First-principles data

According to PBEsol, a (010) film of Y3Sc2InN6 (about 7 Å thick ({110} on the underlying tetragonal axes), with La for the outermost Y) has an ionization potential of 2.08 eV.
At the PBEsol level, the (0001) surface of phenacite-type trigermanium tetranitride (thickness t = 7.7 Å) shows an ionization potential of 6.00 eV.
According to HSE06@PBE, a thin film exposing the (110) face of gallium mononitride (GaN) (ca. 10 Å thick, outermost gallium exchanged for indium) has an ionization potential of 5.47 eV.
At the PBEsol level, the (0001) surface of α-quartz-type beryllium difluoride (thickness t = 8.7 Å) shows an ionization potential of 9.63 eV.
At the LDA level, a 2D slab of Sn2S3Se (#8) (N = 2 layers) (remark: doubtful) shows an ionization potential of 6.23 eV.
According to PBEsol, the (0001) surface of InCu3O2 (#166) (thickness t = 13.0 Å) has an ionization potential of 4.33 eV.
At the rev-vdW-DF2 level, a 2D slab of SnSb2S2Te2 (#160) (N = 2 layers) (remark: doubtful) shows an ionization potential of 5.29 eV.
According to SCAN, a (100) film of LaGaO3 (about 8 Å thick) has an ionization potential of 6.28 eV.